Compound, Symmetry, Case, Functional, Remark, ¹⁷O A_iso [MHz], A_dip(¹⁷O) (A∥ = A_iso + 2A_dip) [MHz], ¹⁷O quadrupolar coupling constant CQ [MHz], Integrated spin magnetization in the atom's Voronoi volume [electrons]
α-Al₂O₃, R3̄c, "pair made of an Y dopant on an Al site and an O self-interstitial, charge -1, spin 1/2, about C1 symmetry, nucleus: O with 2 Al at 1.85 Å, 1 O at 1.86 Å and 1 Y at 2.18 Å, part of the defect, 1.86 Å from the atom with the most spin", PBEsol on HSE06 geometries, this charge is never the stable one, -83.6, -71.0, -5.18, 0.414